r²SCAN+rVV10 predicts that PtIn₆Bi₂ (space group P6̄2m, No. 189) has a main component Vzz of the EFG tensor at Bi of -14.1 ×10²¹ V/m², a η of the EFG at Bi of 0.00, an absolute value of eQV_zz/h at the bismuth nucleus of 144 MHz and a maximum bismuth nuclear quadrupole resonance (NQR) frequency of 24.0 MHz.
r²SCAN gives Cr₂Mn₄Ga₃N₃ (space group C2/c, No. 15) a main component Vzz of the EFG tensor at Cr of 0.78 ×10²¹ V/m², a η of the EFG at Cr of 0.28, an absolute value of eQV_zz/h at the chromium nucleus of 2.81 MHz and a maximum chromium nuclear quadrupole resonance (NQR) frequency of 1.42 MHz.
r²SCAN gives ZrPt₃ (space group P6₃/mmc, No. 194) a main component Vzz of the EFG tensor at Zr of -3.16 ×10²¹ V/m², a η of the EFG at Zr of 0.00, an absolute value of eQV_zz/h at the zirconium nucleus of 13.5 MHz and a maximum zirconium nuclear quadrupole resonance (NQR) frequency of 4.04 MHz.
r²SCAN predicts that Ti₄Pd₂N (space group Fd3̄m, No. 227) has a main component Vzz of the EFG tensor at N of 0.52 ×10²¹ V/m², a η of the EFG at N of 0.00, an absolute value of eQV_zz/h at the nitrogen nucleus of 0.258 MHz and a maximum nitrogen nuclear quadrupole resonance (NQR) frequency of 0.193 MHz.
r²SCAN predicts that Y4W2Al3C3 (space group C2/c) has a main component Vzz of the EFG tensor at W of 16.3 ×10²¹ V/m² and a η of the EFG at W of 0.71.
r²SCAN gives Sc₅Pd₂Pt₅ (space group C2/m, No. 12) a main component Vzz of the EFG tensor at Pd of -4.34 ×10²¹ V/m², a η of the EFG at Pd of 0.27, an absolute value of eQV_zz/h at the palladium nucleus of 69.3 MHz and a maximum palladium nuclear quadrupole resonance (NQR) frequency of 20.5 MHz.
r²SCAN gives CaMnCuC (space group P4/nmm, No. 129) a main component Vzz of the EFG tensor at Ca of -4.11 ×10²¹ V/m², a η of the EFG at Ca of 0.00, an absolute value of eQV_zz/h at the calcium nucleus of 4.05 MHz, a maximum calcium nuclear quadrupole resonance (NQR) frequency of 0.869 MHz, a main component Vzz of the EFG tensor at Mn of 5.94 ×10²¹ V/m² and a η of the EFG at Mn of 0.00.
r²SCAN+rVV10 predicts that Ca3GaAs3 (space group Cmce) has a main component Vzz of the EFG tensor at Ga of -2.64 ×10²¹ V/m², a η of the EFG at Ga of 0.53, an absolute value of eQV_zz/h at the gallium nucleus of 10.9 MHz and a maximum gallium nuclear quadrupole resonance (NQR) frequency of 5.71 MHz.
r²SCAN predicts that Sr4Ca3Sn3N2 (space group Cmmm) has a main component Vzz of the EFG tensor at N of 1.74 ×10²¹ V/m², a η of the EFG at N of 0.33, an absolute value of eQV_zz/h at the nitrogen nucleus of 0.858 MHz and a maximum nitrogen nuclear quadrupole resonance (NQR) frequency of 0.715 MHz.
r²SCAN gives MgInSn (space group P2/m, No. 10) a main component Vzz of the EFG tensor at Mg of 0.68 ×10²¹ V/m², a η of the EFG at Mg of 0.51, an absolute value of eQV_zz/h at the magnesium nucleus of 3.27 MHz, a maximum magnesium nuclear quadrupole resonance (NQR) frequency of 0.937 MHz, a main component Vzz of the EFG tensor at In of 3.37 ×10²¹ V/m² and a η of the EFG at In of 0.63.
r²SCAN gives Nb₄NiGe (space group P4/mcc, No. 124) a main component Vzz of the EFG tensor at Nb of 3.61 ×10²¹ V/m², a η of the EFG at Nb of 0.06, an absolute value of eQV_zz/h at the niobium nucleus of 27.9 MHz, a maximum niobium nuclear quadrupole resonance (NQR) frequency of 4.65 MHz, a main component Vzz of the EFG tensor at Ni of 5.43 ×10²¹ V/m² and a η of the EFG at Ni of 0.00.
r²SCAN+rVV10 predicts that CsRbCd₂Sb₂ (space group P3̄m1, No. 164) has a main component Vzz of the EFG tensor at Cs of -5.76 ×10²¹ V/m², a η of the EFG at Cs of 0.00, an absolute value of eQV_zz/h at the cesium nucleus of 0.477 MHz, a maximum cesium nuclear quadrupole resonance (NQR) frequency of 0.102 MHz, a main component Vzz of the EFG tensor at Rb of -1.35 ×10²¹ V/m² and a η of the EFG at Rb of 0.00.